a mean-field microkinetic model on RPBE//rev-vdW-DF2 (worse than guessing on published processes) run on IrAl atomic layer deposition (thermal, dose order Ir(acac)3, Al(C₂H₅)₃, starting surface Al/Ir-terminated IrAl(110)), doses: 10 Pa for 2 s then 100 Pa for 10 s, with 5 s purges, acac: acetylacetonate (remark: this model missed its lab check; the model has no sink for the precursor's carbon, so any that stays limits growth; no growth of IrAl, with solid C favoured; that may be false, as this functional puts deposition too far uphill) finished: net Al growth per cycle at 400 °C = 0.00 atoms/nm², net Ir growth per cycle at 400 °C = 0.00 atoms/nm²